DFT results

compound, symmetry, system, method, remark, result
Ti₅TaCo₆ intermetallic, Cmmm, -, r2SCAN+rVV10, -, net moment 0.53 μB per atom
LaCrAs₂ (lanthanum chromium arsenide), -, "(112̄0)-oriented slab, ~8 Å thick, indexed on the ordered crystal's axes, outermost La replaced by Y", r2SCAN, -, density of states within about 0.2 eV of the Fermi level 0.376 states/eV per atom; spin polarisation near the Fermi level 11.43 %; largest spin moment on one atom 3.935 μB
BiSb₅SeTe₈, Cm, "ultrathin sheet, layer count 2", HSE06+D3, -, cleavage energy 0.27 J/m²
FeIr₃ intermetallic, Pm3̄m, "Ga-on-Fe substitution, 1 in every 8 substituted", PBEsol, "doubtful: the cells may be in different spin or electronic states, so their differences needn't come from the stated change", lattice constant a 3.774 Å; mean distance from the doped site to its 12 nearest neighbours 2.705 Å; change in volume per atom 2.219 %
ordered Cd₀.₂₅Hg₀.₇₅S₀.₅Te₀.₂₅Se₀.₂₅, Amm2, -, HSE06, -, energy of mixing from CdHg3S2Te2 and CdHg3S2Se2 in the Amm2 structure 15.68 meV/atom
CaZrO3, R3c, "(11-20) surface, 11.3 Å film", MS1, doubtful: it includes the strain energy of another functional's geometry, surface energy 1.21 J/m²
Rb₂TeSe₂(110), Cmc2₁, 12.7 Å slab, LDA, -, ionization potential 3.86 eV
Ni₂Zr₃Ge₄ (nickel zirconium germanide), C2/m, "neutral vacancy on the Zr sublattice (8-fold site), 27-atom supercell", r2SCAN, -, mean outward shift of the defect site's first shell of neighbours -0.123 Å; largest shift of a host atom 0.203 Å